Simulation summary

* TiAl3 (I4/mmm), Cu migration by the vacancy mechanism, on Al's site, paired with a vacancy of Al: RPBE on r2SCAN geometries (remark: the same calculation in r2SCAN missed its lab check) activation energy of diffusion at a fixed vacancy concentration 1.00 eV